## reaction Mo(N(CH3)2)2* → Mo(CH3NCH2)(N(CH3)2)* + H* on Mo/Si-terminated tetragonal MoSi2(110)
rev-vdW-DF2 results
remark: this method missed its lab check; the barrier may be too low, as DFT didn't follow the whole path
activation barrier relative to the adsorbed reactant: 0.63 eV

## elementary step Ni(CH2CHCH2)2(ads) → Ni(CH2CHCH2)(CH2CCH2)(ads) + H(ads) on N(CH3)2-precovered (2.9 nm⁻²) δ-Ni2Si(100) with Ni termination, indexed in the b < a < c setting, 1.05 nm² cell
r2SCAN+rVV10//rev-vdW-DF2 results
remark: the same calculation in rev-vdW-DF2 missed its lab check on clean surfaces' barriers; the layer rearranges into a higher form than its reference, and a lower one may exist; an adsorbed state may be short-lived
activation barrier relative to the adsorbed reactant: 0.75 eV

## the reaction Ir(CH2CHCH2)3* → Ir(CH2CHCH2)2* + CH2CHCH2* on Ir(111) precovered with 7.4 O per nm², 1.61 nm² cell
RPBE//rev-vdW-DF2 results
remark: the reactant is unbound in this method, so this means little
activation barrier relative to the adsorbed reactant: 0.64 eV

## decomposition step of surface-bound cyclic C(CCH3)CHCHCHCH to cyclic C(CCH2)CHCHCHCH plus adsorbed H on Co/Si-terminated CoSi2(110)
rev-vdW-DF2 results
remark: this method missed its lab check; the surface itself rearranges
activation barrier relative to the adsorbed reactant: 0.85 eV

## cleavage of CH3C(CH3)N* into CH3C(CH2)N* and H* on the Al/Cu-terminated (101) surface of θ-phase CuAl2
r2SCAN+rVV10//rev-vdW-DF2 results
remark: the same calculation in rev-vdW-DF2 missed its lab check
activation barrier relative to the adsorbed reactant: 1.10 eV

## reaction SiN(CH3)2* → N(CH3)2* + Si* on Ru/Si-terminated CsCl-type RuSi(110) precovered with 14.4 Si per nm², 0.97 nm² cell
optB88-vdW//rev-vdW-DF2 results
remark: the same calculation in rev-vdW-DF2 missed its lab check on clean surfaces' barriers; the surface itself rearranges
activation barrier relative to the adsorbed reactant: 1.03 eV
transition-state destabilisation relative to the clean surface, both energies referenced to the gas (positive = less stable): 0.43 eV

## reaction Al(N(CH3)2)3* → Al(N(CH3)2)2* + N(CH3)2* on Al/Ni-terminated NiAl(110) precovered with 12.2 Al per nm², 1.64 nm² cell
r2SCAN+rVV10//rev-vdW-DF2 results
remark: the same calculation in rev-vdW-DF2 missed its lab check on clean surfaces' barriers
activation barrier relative to the adsorbed reactant: 0.69 eV
transition-state energy referenced to the vapour-phase reactant: -2.01 eV
transition-state destabilisation relative to the clean surface, both energies referenced to the gas (positive = less stable): 0.00 eV

## reaction Ru(CH3)Cp(CO)2* → Ru(CH2)Cp(CO)2* + H* on Ru(0001) precovered with 10.1 O per nm², 1.59 nm² cell
RPBE//rev-vdW-DF2 results
remark: the reactant is unbound in this method, so this means little
activation barrier relative to the adsorbed reactant: 0.44 eV

## MoOF4(a) → MoOF3(a) + F(a) on the Mo(110) surface with a preadsorbed oxygen density of 10.7 atoms/nm², 1.12 nm² cell
rev-vdW-DF2 results
remark: this method missed its lab check on clean surfaces' barriers; the layer rearranges into a higher form than its reference, and a lower one may exist; an adsorbed state may be short-lived; the layer has a lower arrangement that the search missed
activation barrier relative to the adsorbed reactant: 0.38 eV

## H-transfer step from adsorbed CH3CH2I to the Ni(111) surface, CH3CH2I* → CH3CHI* + H*
optB88-vdW//rev-vdW-DF2 results
remark: the same calculation in rev-vdW-DF2 missed its lab check; the path may rise further; only an estimate, as no saddle converged; a reactant or product has no intact minimum; further bonds break past the saddle
activation barrier relative to the adsorbed reactant: 0.33 eV
transition-state energy referenced to the vapour-phase reactant: -0.78 eV

## reaction cyclo[CH(Si)CHCHCHCH]* → (Cp)* + Si* on Si-terminated Mo5Si3(110)
RPBE//rev-vdW-DF2 results
activation barrier relative to the adsorbed reactant: 0.85 eV

## loss of the cyclo-CCHCHCHCH ligand from Rh(cyclo-CCHCHCHCH)(C2H4)2* to the Rh(100) surface, leaving Rh(C2H4)2*
optB88-vdW//rev-vdW-DF2 results
remark: the same calculation in rev-vdW-DF2 missed its lab check; an adsorbate's ring lies on the surface, and has nearly left its metal; the saddle has no imaginary mode on a rigid slab
activation barrier relative to the adsorbed reactant: 0.53 eV

## AlH3I* → AlH2I* + H* step on Al-terminated D0₂₃-ZrAl3(110)
RPBE//rev-vdW-DF2 results
activation barrier relative to the adsorbed reactant: 0.07 eV

## SiI3OCH3* → SiI2OCH3* + I* on O-precovered, Si-terminated NbSi2(10-12) (11.7 O/nm²), 1.53 nm² cell
rev-vdW-DF2 results
remark: this method missed its lab check on clean surfaces' barriers; the surface itself rearranges; the layer has a lower arrangement that the search missed; the layer rearranges into a higher form than its reference, and a lower one may exist; may include a further rebuilding of the surface
activation barrier relative to the adsorbed reactant: 0.69 eV

## the reaction Ti(N(CH3)2)2Cl2* → Ti(N(CH3)2)Cl2* + N(CH3)2* on Al-terminated γ-TiAl(110) precovered with 3.7 N(CH3)2 per nm², 1.37 nm² cell
r2SCAN+rVV10//rev-vdW-DF2 results
remark: the same calculation in rev-vdW-DF2 missed its lab check on clean surfaces' barriers; the layer rearranges into a higher form than its reference, and a lower one may exist; the slab's lower magnetic state isn't used
activation barrier relative to the adsorbed reactant: 2.29 eV
transition-state energy referenced to the vapour-phase reactant: 1.65 eV

## surface reaction SiH2I2* → SiHI2* + H* on the silicon-terminated (111) face of C54-phase TiSi2 at an initial CH3 coverage of 10.3 per nm², 1.36 nm² cell
RPBE//rev-vdW-DF2 results
remark: the surface itself rearranges; the layer rearranges into a lower form than its reference; the layer has a lower arrangement that the search missed; counts from the reactant's rearranged layer; may include a further rebuilding of the surface; the barrier may be too low, as DFT didn't follow the whole path; the reactant is unbound in this method, so this means little
activation barrier relative to the adsorbed reactant: 1.90 eV